Calculated properties

Task: estimate the HSE06 result for Al substituting for Te (Al_Te) (site 1 of 5) in gallium telluride (Ga₇Te₁₀) [#155] (1 in 20).
Answer: computed maximum gap around the Fermi energy 0.958 eV and computed HOMO-LUMO energy gap ΔEHL 0.000 eV

Task: estimate the r2SCAN result for Co3 Ge1 Ni1 Si1 [#31].
Answer: length of lattice vector a 3.758 angstrom, b 4.952 angstrom and c-axis lattice parameter 7.090 angstrom

Task: estimate the MS-B86bl result for the (10-10) facet of SrAu₂AgZn₂ intermetallic [#164] (3.9 Å film).
Answer: work function φ 4.22 eV

Q: What does r2SCAN give for N substituting for O (N_O) (site 1 of 2) in niobium oxide (Nb₄O₅) [#137] (2.5% N)?
A: The length of lattice vector a is 6.659 angstrom, the c-axis lattice parameter is 4.810 angstrom, the ⟨dNN⟩ (dopant site, 4-fold coordination) is 2.134 angstrom and the change in cell volume per atom is -0.092 %.

Q: What does r2SCAN give for Mo3WAu8 [Imm2]?
A: The ΔHf is 0.33 eV/atom.

Q: What does AM05 give for Mg substituting for Pt in VPt3 [Pm-3m] (8.33% Mg)?
A: The density of states within about 0.4 eV of the Fermi energy is 0.934 states/eV per atom, the degree of spin polarisation around EF is 74.32 %, the net spin magnetic moment per cell is 6.395 μ_B and the highest spin moment of any atom is 1.532 μ_B.

Q: What does HSE06 give for P substituting for S (P_S) (next to 2 Nb and 1 W) in a sheet of Nb1 S2 Te2 W1 (1 in 12) (remark: doubtful: the cells may differ in a second way, such as a distortion that only some of them made, so their differences needn't come from the stated change)?
A: The ΔE_sub is 1.39 eV.

Q: What does r2SCAN give for the (101) facet of scandium antimonide (Sc₂Sb) [#129] (11.0 Å film)?
A: The nearest-neighbor distance averaged over all atoms is 2.902 angstrom, the z_max − z_min of the slab's atomic positions is 9.447 angstrom and the separation of the closest pair of atoms is 2.773 angstrom.

Q: What does PET-OMAD-S (machine-learned potential) give for a neutral Pd vacancy (site 5 of 5) in ZrPd14Bi [P4/mmm] (32-atom cell, from the pure elements)?
A: The energy of formation is 1.45 eV.

Task: estimate the r2SCAN result for neutral antisite P on the Sb sublattice (P_Sb) (site 2 of 2) in ordered InP₀.₅Sb₀.₅ [#1] (36-atom cell, from the pure elements).
Answer: energy of formation -0.09 eV

Task: estimate the PBEsol result for a 2D sheet of Br1 H1 Hf1 S1 [#160] (2 layers) (remark: doubtful).
Answer: electron affinity 5.79 eV

Q: What does HSE06 give for ZrPtGa₂ intermetallic [#62]?
A: The computed band gap Eg is 0.00 eV.